DFT results

intermediate in the aqueous oxidation of the Si-H bond of Si(NH2)3-H (a cluster model of hydrogen-rich nitride or polysilazane) by peracetic acid, 3 further explicit waters, etchant at 1 mol/L, multistep oxidation; at this point: adduct | B3LYP-D4/C-PCM | distance between the central Si and the leaving H 1.489 angstrom | Si-O bond length (entering group) 1.819 angstrom | bond angle between the newly attached and departing groups 84 °
gas-phase oxidative addition Pt(CH3)2(cod) + SiH2Cl2 → PtH(SiHCl2)(CH3)2(cod), cod: 1,5-cyclooctadiene | ωB97X-D3(BJ) | r_Si–H (broken bond, product geometry) 2.69 angstrom | Mayer's bond order for the ruptured silicon-hydrogen bond in the reaction product 0.06 | Pt-Si distance in the product (new bond) 2.27 angstrom | MBO of the newly formed Pt–Si bond in the product 0.88 | Pt-H distance in the product (new bond) 1.61 angstrom | MBO of the newly formed Pt–H bond in the product 0.73
vapor-phase conversion of SiHCl3 and Zn(C2H5)2 into SiCl3CH2CH3 and ZnH(C2H5) by exchange of ligands | ωB97X-D3(BJ) | length of the reacting Si–H bond in the first reactant 1.47 angstrom | Mayer's bond order for the reacting silicon-hydrogen bond in the first-listed reactant 0.94 | Hirshfeld charge of Si in the first reactant 0.35 e | r(Zn-C) for the reacting bond of reactant 2 1.96 angstrom | Mayer bond order of the reacting Zn-C bond in the second reactant 0.97 | charge on the zinc centre in the second reactant by Hirshfeld partitioning 0.48 e
second transition state in the aqueous oxidation of the Si-H bond of SiF3-H by H2O2, 3 further explicit waters, etchant at 1 mol/L, multistep oxidation; at this point: H-O forms, Si-H breaks, O-O breaks and H transfer | B3LYP-D4/C-PCM | distance between the central Si and the leaving H 1.556 angstrom | unsigned wavenumber of the imaginary mode 600 1/cm
gaseous SiH2(SMe)⁺, singlet, cation of: dihydrido(methanethiolato)silicon | ωB97X-D3(BJ) | Si(center)–H(ligand) distance 1.466 angstrom | Si–S interatomic distance 2.002 angstrom | H–Si–H angle 122 ° | min ∠H-Si-S 117 ° | widest H–Si–S angle 121 °
gaseous SiH2(iPr), name: dihydrido(isopropyl)silicon | ωB97X-D3(BJ) | Si(center)–H(ligand) distance 1.494 angstrom | Si(center)–C(ligand) distance 1.886 angstrom | bond angle ∠(C–Si–H) 111 ° | H–Si–H angle 109 °
the second intermediate in the aqueous cleavage of the Si-H bond of Si(GeH3)F2-H (a cluster model of SiGe) by F⁻, 3 further explicit waters, etchant at 1 mol/L, associative path; at this point: adduct | B3LYP-D4/C-PCM | distance between the central Si and the leaving H 1.479 angstrom | Si-O bond length (entering group) 1.898 angstrom | bond angle between the newly attached and departing groups 86 °
the gas-phase ligand exchange SiH2Cl2 + SiH3N(CH3)2 → SiHCl2N(CH3)2 + SiH4 | ωB97X-D3(BJ) | length of the reacting Si–H bond in the first reactant 1.47 angstrom | Mayer's bond order for the reacting silicon-hydrogen bond in the first-listed reactant 0.94 | Hirshfeld charge of Si in the first reactant 0.35 e | r(Si-N) for the reacting bond of reactant 2 1.72 angstrom | Mayer bond order of the reacting Si-N bond in the second reactant 1.11 | charge on the silicon centre in the second reactant by Hirshfeld partitioning 0.34 e
an intermediate of the gas-phase oxidative addition RhCl(CO)2 + SiH4 → RhH(SiH3)Cl(CO)2, singlet, with both the old and the new bonds | ωB97X-D3(BJ) | r(Si–H) of the scissile bond 1.78 angstrom | Si-H Mayer bond order (bond broken by the reaction) 0.38 | d(Rh–Si) for the bond formed by the reaction 2.37 angstrom | Rh-Si Mayer bond order (bond formed by the reaction) 0.71 | d(Rh–H) for the bond formed by the reaction 1.62 angstrom | Rh-H Mayer bond order (bond formed by the reaction) 0.55
intermediate in the aqueous cleavage of the Si-H bond of Si(OSiH3)3-H (a cluster model of silicon's native oxide) by water (helped by H3PO4), 3 further explicit waters, etchant at 1 mol/L, associative path; at this point: adduct | B3LYP-D4/C-PCM | distance between the central Si and the leaving H 1.470 angstrom
intermediate in the aqueous oxidation of the Si-H bond of SiH(GeH3)F-H (a cluster model of SiGe) by HO2⁻, 3 further explicit waters, etchant at 1 mol/L, multistep oxidation; at this point: adduct | B3LYP-D4/C-PCM | distance between the central Si and the leaving H 1.491 angstrom | Si-O bond length (entering group) 1.843 angstrom | bond angle between the newly attached and departing groups 92 °
gaseous SiH⁻, triplet, anion of: silylidyne radical | ωB97X-D3(BJ) | Si–H interatomic distance 1.552 angstrom
first transition state in the aqueous oxidation of the Si-H bond of SiH-H on an edge of a ten-atom cage cut from silicon and capped with H, as on a (100) face (a cluster model of silicon) by peracetic acid, 3 further explicit waters, etchant at 1 mol/L, multistep oxidation; at this point: Si-O forms and 2 H transfers | B3LYP-D4/C-PCM | distance between the central Si and the leaving H 1.490 angstrom | unsigned wavenumber of the imaginary mode 372 1/cm | bond-forming Si–O distance 2.052 angstrom | angle of the bond being formed to the leaving-group bond 87 °
third transition state in the aqueous cleavage of the Si-H bond of SiH2F-H by water, 3 further explicit waters, in pure water, associative path; at this point: Si-H breaks and H transfer | B3LYP-D4/C-PCM | distance between the central Si and the leaving H 1.713 angstrom | unsigned wavenumber of the imaginary mode 995 1/cm
gaseous SiHFCl2⁻, doublet, anion of: dichlorofluorosilane | ωB97X-D3(BJ) | Si–H interatomic distance 1.492 angstrom | Si–F interatomic distance 1.633 angstrom | Si(center)–Cl(ligand) distance 2.276 angstrom | Cl–Si–Cl angle 163 ° | bond angle ∠(Cl–Si–F) 95 ° | bond angle ∠(Cl–Si–H) 95 °
first transition state in the aqueous cleavage of the Si-H bond of Si(OH)-H on an edge of a ten-atom cage cut from silicon and capped with H, as on a (100) face (a cluster model of silicon) by HF2⁻, 3 further explicit waters, etchant at 1 mol/L, associative path; at this point: Si-F forms and 2 H transfers | B3LYP-D4/C-PCM | distance between the central Si and the leaving H 1.523 angstrom | unsigned wavenumber of the imaginary mode 133 1/cm | bond-forming Si–F distance 2.188 angstrom | angle of the bond being formed to the leaving-group bond 177 °